Calculated properties

Sc3RuGa3Ge2 [P31m, No. 157], neutral Ga-on-Ge antisite defect (Ga_Ge), 54-atom supercell, referenced to the pure elements by r2SCAN meta-GGA → energy of formation 0.23 eV
Y8Ge5S [I-4], neutral Ge vacancy (site 1 of 2), 28-atom cell, from the pure elements by HSE06 hybrid DFT (remark: doubtful: it includes the strain energy of another functional's geometry) → energy of formation 3.08 eV
Li2AgMnCl6 [P1, No. 1], neutral Cl-site vacancy (V_Cl) (site 3 of 6), 30-atom supercell, referenced to the pure elements by HSE06 hybrid DFT (remark: doubtful: it includes the strain energy of another functional's geometry) → energy of formation 0.58 eV
In7AlN8 [P3m1, No. 156], neutral In-site vacancy (V_In) (site 3 of 7), 48-atom supercell, referenced to the pure elements by MS-PBEl (remark: doubtful: it includes the strain energy of another functional's geometry) → energy of formation 5.64 eV